Computed values

compound, case, functional, remark, zero-point correction to the adsorption energy before reaction [eV]
α-cristobalite SiO2(101) with 4.9 single silanols per nm², "reaction Hf-O-H* + Hf(NMe2)4 → Hf-O-Hf(NMe2)3* + HNMe2 (next cycle's ligand exchange; following O-H* + HfCl4 → O-HfCl3* + HCl and then O-HfCl3* + H2O → O-HfCl2(OH)* + HCl and then O-HfCl2(OH)* + H2O → O-HfCl(OH)2* + HCl and then O-HfCl(OH)2* + H2O → O-Hf(OH)3* + HCl; the grafted Hf is bonded to one O and one OH of the surface), 1.63 nm² cell", r2SCAN+rVV10, -, 0.06
dimer-reconstructed Si(100)-(2×1) surface with each dimer atom capped by one Cl, "etch step (*Si)SiCl3 + HCl(g) → *SiH + SiCl4(g) (HCl breaking the last Si-Si back bond; once the site has reacted with 2 Cl2; Ge in place of one of the site's Si neighbours), 1.18 nm² supercell", r2SCAN+rVV10, includes the strain of a crowded layer, 0.03